DFT results

InBNAs (#156) was studied in DFT (PBEsol), where its density of states within about 0.2 eV of the Fermi energy equals 0.376 states/eV per atom. Within DFT (PBEsol), Fe2CoNi (P4/mmm) (-2% biaxial strain in the (001) plane) is found to have a density of states within about 0.2 eV of the Fermi energy of 1.235 states/eV per atom, a mean carrier speed at the Fermi energy of 2.322 10⁵ m/s, a spin polarization near the Fermi level of -75.08 %, a maximum spin magnetic moment on a single atom of 2.681 μ_B, an energy relative to the unstrained structure of 2.896 meV/atom and an average in-plane stress (tensile positive) of -1.647 GPa. Ti3NiSi4 (Pmm2) (at 16 GPa) was studied in r2SCAN meta-GGA, where its density of states within about 0.2 eV of the Fermi energy equals 0.582 states/eV per atom. Within rSCAN, Ti4WC5 (R-3m) is found to have a density of states within about 0.2 eV of the Fermi energy of 0.212 states/eV per atom. Within DFT (PBEsol), CdZrNi2In (#65) (+0.5% strain applied along the [001] axis) is found to have a density of states within about 0.2 eV of the Fermi energy of 0.607 states/eV per atom. Within DFT (PBEsol), CoAuSi2 (#31) is found to have a density of states within about 0.2 eV of the Fermi energy of 0.350 states/eV per atom. Within r2SCAN meta-GGA, LiRuCd2 (#225) (remark: doubtful) is found to have a density of states within about 0.2 eV of the Fermi energy of 0.545 states/eV per atom. Within r2SCAN meta-GGA, Sr2FeNbO6 (P4/mmm) is found to have a density of states within about 0.2 eV of the Fermi energy of 0.141 states/eV per atom, a spin polarization near the Fermi level of -50.48 % and a maximum spin magnetic moment on a single atom of 4.005 μ_B. In5Sb4As (#160) (at the lattice parameters of Ga5Sb4As) was studied in DFT (PBEsol) (remark: doubtful), where its density of states within about 0.2 eV of the Fermi energy equals 0.023 states/eV per atom. rock-salt tantalum carbide (under biaxial strain of -0.8% in the (001) plane) was studied in DFT (PBE), where its density of states within about 0.2 eV of the Fermi energy equals 0.317 states/eV per atom, its mean carrier speed at the Fermi energy equals 9.528 10⁵ m/s, its energy relative to the unstrained structure equals 3.406 meV/atom and its average in-plane stress (tensile positive) equals -6.339 GPa. Within PBE+D3(BJ), TiReSe4 (P-6m2) (on the lattice of WReSe4) is found to have a density of states within about 0.2 eV of the Fermi energy of 0.777 states/eV per atom and a spin polarization near the Fermi level of 12.02 %. TiMoRu2 (#123) (uniaxial strain ∥ [001]: +3%, transverse dimensions constant) was studied in AM05, where its density of states within about 0.2 eV of the Fermi energy equals 0.792 states/eV per atom and its mean carrier speed at the Fermi energy equals 4.313 10⁵ m/s. Within WC, AuAg2In3 (Amm2) is found to have a density of states within about 0.2 eV of the Fermi energy of 0.291 states/eV per atom. Within DFT (PBEsol), ScVSi2 (#51) (at a pressure of 5 GPa) is found to have a density of states within about 0.2 eV of the Fermi energy of 0.884 states/eV per atom. YPbNI2 (#187) was studied in rVV10 (remark: doubtful), where its density of states within about 0.2 eV of the Fermi energy equals 0.247 states/eV per atom. TaWGa6 (C2/m) was studied in DFT (PBE), where its density of states within about 0.2 eV of the Fermi energy equals 0.442 states/eV per atom. Within LAK, TiWAgCu2 (#107) is found to have a density of states within about 0.2 eV of the Fermi energy of 0.846 states/eV per atom. NiAgCu2 (R3m) was studied in r2SCAN meta-GGA, where its density of states within about 0.2 eV of the Fermi energy equals 0.513 states/eV per atom and its mean carrier speed at the Fermi energy equals 5.666 10⁵ m/s. Within optB88-vdW, MnP-type NiSi (Pnma) (+3% shear strain between [010] and [100]) is found to have a density of states within about 0.2 eV of the Fermi energy of 0.264 states/eV per atom. PbSi3C2Ge2 (#35) (at a pressure of 5 GPa) was studied in r2SCAN+rVV10, where its density of states within about 0.2 eV of the Fermi energy equals 0.238 states/eV per atom. Within DFT (PBE), ZrTiSi2 (Pmn21) is found to have a density of states within about 0.2 eV of the Fermi energy of 0.298 states/eV per atom. AgAuB2C2 (P-3m1) (-3% biaxial strain in the (0001) plane, other dimensions held) was studied in vdW-DF-cx, where its density of states within about 0.2 eV of the Fermi energy equals 0.247 states/eV per atom. TaSiAs (#129) (ε_biax = +1% in the (001) plane, all other strains zero) was studied in r2SCAN meta-GGA, where its density of states within about 0.2 eV of the Fermi energy equals 0.261 states/eV per atom, its energy relative to the unstrained structure equals 3.956 meV/atom and its average in-plane stress (tensile positive) equals 3.838 GPa. Within DFT (PBE), L12 Fe3Ga (#221) is found to have a density of states within about 0.2 eV of the Fermi energy of 0.416 states/eV per atom, a mean carrier speed at the Fermi energy of 2.908 10⁵ m/s and a maximum spin magnetic moment on a single atom of 2.414 μ_B. In the lab, Fe3Ga (Fm-3m) shows an ordered moment of 1.5 μB (for Fe, 298 K, site A). ScRh5 (P6/mmm) was studied in DFT-LDA, where its density of states within about 0.2 eV of the Fermi energy equals 1.351 states/eV per atom. Within DFT (PBE), cubic Mn3Ga (#225) (under biaxial strain of +1% in the (001) plane) (remark: not the ground state; doubtful) is found to have a density of states within about 0.2 eV of the Fermi energy of 1.051 states/eV per atom and a spin polarization near the Fermi level of -27.36 %. BaSrSi4 (#10) (under biaxial strain of +0.75% in the (010) plane) was studied in DFT (PBEsol), where its density of states within about 0.2 eV of the Fermi energy equals 0.273 states/eV per atom, its energy relative to the unstrained structure equals 0.814 meV/atom and its average in-plane stress (tensile positive) equals 0.818 GPa. An atomically thin sheet of In2Te3 (indium(III) telluride) was studied in revPBE, where its density of states within about 0.2 eV of the Fermi energy equals 0.360 states/eV per atom. GaAl (R-3m) (-3% biaxial strain in the (10-10) plane) was studied in DFT (PBE), where its density of states within about 0.2 eV of the Fermi energy equals 0.384 states/eV per atom and its average in-plane stress (tensile positive) equals -1.490 GPa. Be2Sc (Fd-3m) (at 9 GPa) was studied in DFT (PBEsol) (remark: doubtful), where its density of states within about 0.2 eV of the Fermi energy equals 0.551 states/eV per atom. BaCuRuAs2 (#119) (under biaxial strain of +1.5% in the (001) plane) was studied in LAK, where its density of states within about 0.2 eV of the Fermi energy equals 0.657 states/eV per atom. Within DFT (PBE), AlSi2O6 (#21) (under biaxial strain of -2% in the (001) plane) is found to have a density of states within about 0.2 eV of the Fermi energy of 0.676 states/eV per atom.